Calculated properties

MgInGa<sub>4</sub>O<sub>8</sub> in F-43m, No. 216 was studied in HSE06 (remark: doubtful: it includes the strain energy of another functional's geometry), where its energy of mixing from MgGa5O8 and MgIn5O8 in the F-43m structure equals -2.111 meV/atom.